DFT results

crystal & space group & case & method & remark & principal ⁴⁷Ti hyperfine value (smallest in size) [MHz] & principal ⁴⁷Ti hyperfine value (middle in size) [MHz] & principal ⁴⁷Ti hyperfine value (largest in size) [MHz] & core-polarization part of the isotropic ⁴⁷Ti hyperfine coupling [MHz] \\
\hline
HfZrO4 & Pc, monoclinic & nearest-neighbor Ti_{Hf}–N_{O} pair, polar orthorhombic phase, Hf and Zr in alternate (001) planes, charge 0, spin 1/2, on the O site with 2 Hf and 1 Zr at a mean 2.11 Å, about C1 symmetry, nucleus: Ti with 1 N at 1.94 Å and 6 O at 2.02 to 2.32 Å, part of the defect, 1.94 Å from the atom with the most spin & DFT-HSE06 & transition-metal guests' couplings missed their lab check; this charge is never the stable one & 3.82 & 4.58 & 5.29 & -1.57 \\
baddeleyite-type HfO2 & - & nearest-neighbor Ti_{Hf}–Sn_{Hf} pair, charge -1, spin 1/2, about C1 symmetry, nucleus: Ti with 7 O at 2.02 to 2.28 Å, part of the defect and with the most spin & DFT-HSE06 & transition-metal guests' couplings missed their lab check; much of the isotropic part may be the PAW potential's error; the orbital term is left out, and may be large & 7.44 & 54.3 & 67.7 & 61.3 \\
4H-SiC & P63mc, hexagonal & nearest-neighbor Ti_{Si}–Ga_{Si} pair, 4H polytype, charge 0, spin 1/2, on the hexagonal site of Si and the quasi-cubic site of Si, about Cs symmetry, nucleus: Ti with 4 C at 1.97 to 2.01 Å, part of the defect, 3.7 Å from the atom with the most spin & DFT-HSE06 & transition-metal guests' couplings missed their lab check; probably depends on the cell's size & 0.11 & 0.30 & 0.40 & -0.06 \\
tetragonal SrTiO3 & I4/mcm, tetragonal & Os_{Ti} center, charge 0, spin 1, about C1 symmetry, nucleus: Ti with 6 O at 1.89 to 2.02 Å, 3.94 Å from the atom with the most spin & DFT-HSE06 & hardly checked against measurements for such a metal; some of the distortion may be the host's own & 0.92 & 1.11 & 1.16 & 0.41 \\